Calculated properties

Compound  Symmetry  Case  Theory  Remark  H − H(Pmma) [meV per atom]
orthorhombic HfLaNO2  I2_12_12_1, no. 24  at a pressure of 2.5 GPa  optB88-vdW  doubtful: it includes the strain energy of another functional's geometry  -107.6